Experimentally, ZrSiO4 (zircon, I41/amd) has a density of 4.5 g/cm³ (approximate theoretical density).
Q: What does DFT-r2SCAN give for ZrSiO4 (space group No. 13)?
A: The mass density is 5.27 g/cm^3 and the crystal binding energy relative to isolated atoms is 6.86 eV atom⁻¹.

Task: estimate the DFT-r2SCAN result for YVCo3 (space group Pmmn).
Answer: mass density 6.87 g/cm^3, energy above the lowest-energy combination of other phases 55 meV/atom, crystal binding energy relative to isolated atoms 4.68 eV atom⁻¹ and total DOS at the Fermi energy 0.51 per eV per atom

Q: What does r²SCAN+rVV10 give for SnNbO3 (space group No. 2)?
A: The mass density is 5.38 g/cm^3, the energy above the lowest-energy combination of other phases is 148 meV/atom and the crystal binding energy relative to isolated atoms is 5.98 eV atom⁻¹.

Task: estimate the DFT-r2SCAN result for MgWRh2 (space group No. 123).
Answer: mass density 11.65 g/cm^3, energy above the lowest-energy combination of other phases 51 meV/atom, crystal binding energy relative to isolated atoms 5.47 eV atom⁻¹ and total DOS at the Fermi energy 0.55 per eV per atom

Task: estimate the r²SCAN+rVV10 result for NaSrCd2GeBi (space group No. 11).
Answer: mass density 6.46 g/cm^3, energy above the lowest-energy combination of other phases 35 meV/atom, crystal binding energy relative to isolated atoms 2.51 eV atom⁻¹ and total DOS at the Fermi energy 0.03 per eV per atom

Q: What does DFT-r2SCAN give for MgRu (space group No. 150)?
A: The mass density is 6.53 g/cm^3, the energy above the lowest-energy combination of other phases is 50 meV/atom, the crystal binding energy relative to isolated atoms is 4.07 eV atom⁻¹ and the total DOS at the Fermi energy is 0.50 per eV per atom.

Task: estimate the DFT-r2SCAN result for Ba3YN3 (space group No. 12).
Answer: mass density 4.52 g/cm^3, energy above the lowest-energy combination of other phases 115 meV/atom, crystal binding energy relative to isolated atoms 4.41 eV atom⁻¹ and total DOS at the Fermi energy 0.42 per eV per atom

Task: estimate the DFT-r2SCAN result for CoPd5Ge3 (space group No. 189).
Answer: mass density 10.18 g/cm^3, energy above the lowest-energy combination of other phases 40 meV/atom, crystal binding energy relative to isolated atoms 4.50 eV atom⁻¹ and total DOS at the Fermi energy 0.30 per eV per atom

Q: What does DFT-r2SCAN give for InTiWN2 (space group No. 63) (NSP calculation)?
A: The mass density is 9.29 g/cm^3, the crystal binding energy relative to isolated atoms is 5.71 eV atom⁻¹ and the total DOS at the Fermi energy is 0.411 per eV per atom.

Q: What does DFT-r2SCAN give for ScMg2Si2 (space group No. 194)?
A: The mass density is 2.37 g/cm^3, the energy above the lowest-energy combination of other phases is 156 meV/atom, the crystal binding energy relative to isolated atoms is 3.67 eV atom⁻¹ and the total DOS at the Fermi energy is 0.17 per eV per atom.

Task: estimate the r²SCAN+rVV10 result for CuGaMoO5 (space group No. 2).
Answer: mass density 5.56 g/cm^3, energy above the lowest-energy combination of other phases 39 meV/atom and crystal binding energy relative to isolated atoms 5.23 eV atom⁻¹

Q: What does r²SCAN+rVV10 give for ZnRh2SnO6 (space group No. 13)?
A: The mass density is 7.09 g/cm^3, the energy above the lowest-energy combination of other phases is 46 meV/atom and the crystal binding energy relative to isolated atoms is 4.75 eV atom⁻¹.

Q: What does r²SCAN+rVV10 give for LaSc2NbS6 (space group No. 63) (NSP calculation)?
A: The mass density is 3.73 g/cm^3 and the crystal binding energy relative to isolated atoms is 5.82 eV atom⁻¹.

Task: estimate the DFT-r2SCAN result for ZnWSiN4 (space group P4122).
Answer: mass density 7.76 g/cm^3, energy above the lowest-energy combination of other phases 343 meV/atom and crystal binding energy relative to isolated atoms 5.16 eV atom⁻¹

Task: estimate the DFT-r2SCAN result for K3NaCd2Bi2O (space group No. 71).
Answer: mass density 5.17 g/cm^3, energy above the lowest-energy combination of other phases 48 meV/atom, crystal binding energy relative to isolated atoms 2.14 eV atom⁻¹ and total DOS at the Fermi energy 0.06 per eV per atom

Task: estimate the r²SCAN+rVV10 result for Bi3O4 (space group No. 16).
Answer: mass density 9.25 g/cm^3, energy above the lowest-energy combination of other phases 109 meV/atom and crystal binding energy relative to isolated atoms 3.89 eV atom⁻¹

Q: What does r²SCAN+rVV10 give for Fe2PdS4 (space group P-4m2)?
A: The mass density is 4.77 g/cm^3, the energy above the lowest-energy combination of other phases is 62 meV/atom, the crystal binding energy relative to isolated atoms is 4.27 eV atom⁻¹ and the total DOS at the Fermi energy is 0.49 per eV per atom.

Q: What does r²SCAN+rVV10 give for ScB3S6 (space group P321)?
A: The mass density is 1.99 g/cm^3, the energy above the lowest-energy combination of other phases is 85 meV/atom and the crystal binding energy relative to isolated atoms is 4.99 eV atom⁻¹.

Task: estimate the DFT-r2SCAN result for PdNbO4 (space group No. 140).
Answer: mass density 7.02 g/cm^3, energy above the lowest-energy combination of other phases 151 meV/atom and crystal binding energy relative to isolated atoms 5.40 eV atom⁻¹

Q: What does r²SCAN+rVV10 give for Mg2CoSe3 (space group P2/m)?
A: The mass density is 4.62 g/cm^3, the energy above the lowest-energy combination of other phases is 98 meV/atom and the crystal binding energy relative to isolated atoms is 3.77 eV atom⁻¹.

Q: What does r²SCAN+U give for ZrTiO3 (space group No. 9)?
A: The mass density is 5.13 g/cm^3 and the energy above the lowest-energy combination of other phases is 58 meV/atom.

Q: What does DFT-r2SCAN give for Ta4Si3 (space group No. 220)?
A: The mass density is 11.88 g/cm^3, the energy above the lowest-energy combination of other phases is 246 meV/atom, the crystal binding energy relative to isolated atoms is 6.93 eV atom⁻¹ and the total DOS at the Fermi energy is 0.73 per eV per atom.

Q: What does DFT-r2SCAN give for La5YGe4 (space group No. 9)?
A: The mass density is 6.00 g/cm^3, the energy above the lowest-energy combination of other phases is 54 meV/atom, the crystal binding energy relative to isolated atoms is 4.80 eV atom⁻¹ and the total DOS at the Fermi energy is 0.55 per eV per atom.

Task: estimate the r²SCAN+rVV10 result for AuTaSe (space group No. 10).
Answer: mass density 13.12 g/cm^3, energy above the lowest-energy combination of other phases 77 meV/atom, crystal binding energy relative to isolated atoms 5.40 eV atom⁻¹ and total DOS at the Fermi energy 0.29 per eV per atom